Calculated properties

With r²SCAN, we obtain for La on Hf's site next to interstitial H in monoclinic HfO2 [P21/c] (charge 0) a Bader charge on a single O atom at 3.7 Å from the defect centre of -1.30 e, a Bader charge on a single Hf atom at 4.1 Å from the defect centre of 2.64 e, a Bader charge on a single O atom at 4.4 Å from the defect centre of -1.34 e, a Bader charge on a single O atom at 5.0 Å from the defect centre of -1.34 e and a Bader charge on a single O atom at 5.2 Å from the defect centre of -1.29 e.